DFT results

Cu<sub>5</sub>(NH<sub>3</sub>)<sub>4</sub>(CN)<sub>6</sub> (space group No. 14) by r2SCAN+rVV10 → net magnetization 0.00 μB per atom
Sc<sub>2</sub>CoIO<sub>8</sub> (space group No. 65) by r2SCAN → net magnetization 0.00 μB per atom
Mg3Ti3In2 (space group Amm2) by r2SCAN → net magnetization 0.54 μB per atom
Co<sub>6</sub>ZrHf<sub>5</sub> (space group No. 71) by r2SCAN → net magnetization 0.49 μB per atom
CsK2MnH6 (space group I4/mmm) by r2SCAN → net magnetization 0.00 μB per atom
RhMn (space group No. 65) by r2SCAN → net magnetization 0.61 μB per atom
HfMn<sub>2</sub>Se<sub>6</sub> (space group No. 12) by r2SCAN+rVV10 → net magnetization 0.00 μB per atom
Ag<sub>2</sub>AcF<sub>6</sub> (space group No. 12) by r2SCAN → net magnetization 0.11 μB per atom
SnCo<sub>2</sub>La<sub>6</sub> (space group No. 12) by r2SCAN → net magnetization 0.00 μB per atom
UBa<sub>2</sub>K<sub>3</sub>S<sub>6</sub> (space group No. 12) by r2SCAN+rVV10 → net magnetization 0.00 μB per atom
AmCu<sub>2</sub>Ba<sub>2</sub>TlO<sub>7</sub> (space group No. 25) by r2SCAN → net magnetization 0.00 μB per atom
In<sub>2</sub>Fe<sub>3</sub>S<sub>2</sub> (space group No. 166) by r2SCAN → net magnetization 1.03 μB per atom
ThCr2Si2-type Co<sub>2</sub>SrP<sub>2</sub> (space group No. 139) by r2SCAN → net magnetization 0.22 μB per atom
UCe<sub>2</sub>Rb<sub>3</sub>Se<sub>6</sub> (space group No. 12) by r2SCAN+rVV10 → net magnetization 0.42 μB per atom
ZnNiFeO<sub>9</sub>P<sub>2</sub> (space group No. 62) by r2SCAN+U → net magnetization 0.00 μB per atom
EuLi<sub>2</sub>GeSe<sub>3</sub>S (space group No. 8) by r2SCAN → net magnetization 0.00 μB per atom
Al<sub>11</sub>CoMg<sub>17</sub> (space group No. 8) by r2SCAN → net magnetization 0.00 μB per atom
InCu<sub>2</sub>K<sub>3</sub>F<sub>9</sub> (space group No. 12) by r2SCAN → net magnetization 0.07 μB per atom
K4VBr6 (space group R-3c) by r2SCAN+U+rVV10 → net magnetization 0.00 μB per atom
NiCrSi (space group No. 62) by r2SCAN → net magnetization 0.00 μB per atom
Rb2K3PuO6 (space group C2/m) by r2SCAN+U → net magnetization 0.08 μB per atom
WVTi (space group No. 129) by r2SCAN → net magnetization 0.00 μB per atom
Zn<sub>4</sub>Ni<sub>5</sub>Fe (space group No. 123) by r2SCAN → net magnetization 0.41 μB per atom
AuPt<sub>2</sub>Ni (space group No. 99) by r2SCAN → net magnetization 0.36 μB per atom